LaNiAl (space group P-62m), +2.4% isotropic strain within the (0001) plane; PBEsol; N(E) within ~0.2 eV of EF 0.783 states/eV per atom; energy relative to the unstrained structure 4.989 meV atom⁻¹; mean in-plane stress (negative in compression) 1.357 GPa
La2Cu2ZnCd (space group P-3m1); PBEsol; formation energy per atom -0.21 eV per atom
Pt2Zn4GaSi (space group P-6); PET-MAD-S 1.6 (machine-learned potential); bulk modulus 125 GPa
C13H9BrN2O2Se (space group P21/c); r²SCAN+D3(BJ); atomic volume 10.9 Å³/atom
CH4As2O (space group P-421m), at 3 GPa; vdW-DF3-opt1; reciprocal of the direction-averaged inverse hole effective mass 1.193 m_e
BeHg2Se2Te (space group P3m1); HSE06; computed direct band gap 0.603 eV; reciprocal of the direction-averaged inverse hole effective mass 0.144 m_e
W2MoSe4Te2 (space group P3m1); rev-vdW-DF2; atomic volume 22.8 Å³/atom
Cs2SnCl4I2 (space group I4/mmm); r2SCAN; conduction-band effective mass 0.44 m_e
BeMgO2 (space group I-42d); r2SCAN; Debye temperature derived from elastic moduli 801.8 K
CdMoN2 (space group P63mc), uniaxial [0001] strain of -1.5%; WC; N(E) within ~0.2 eV of EF 0.138 states/eV per atom
beta-InSe (space group P63/mmc), uniaxial [0001] strain of -1%; rVV10; energy relative to the unstrained structure 0.336 meV atom⁻¹; σ (uniaxial, tension positive) -0.371 GPa
AgCu2Sn4 (space group C2/m); r2SCAN; formation energy per atom 0.10 eV per atom